We ran DFT (r2SCAN) on the recoil ejection of HfCl from the surface of aminated monoclinic HfO2(001), with 3.8 bridging NH2 and 3.8 bridging OH per nm², then modified (NH2 replaced by Cl: 3.8 per nm²) (kick along the outward normal to the group HfCl as a whole with ligands that it shared with its neighbours, which has 5 Hf-O and 1 Cl-Hf bonds to the surface and whose Hf lies 2.26 Å below the highest atom, 1.06 nm² cell at 0 K) and found that its mean length of its Hf-O bonds to the surface (before the kick) is 2.10 Å, its length of its Cl-Hf bond to the surface (before the kick) is 3.06 Å, its Hf-Cl bond length within the group (before the kick) is 2.45 Å, its total Bader charge of the group (before the kick) is 1.90 e, its Bader charge of the kicked Hf (before the kick) is 2.58 e and its mean Bader charge of the Hf bonded to it (before the kick) is 2.61 e.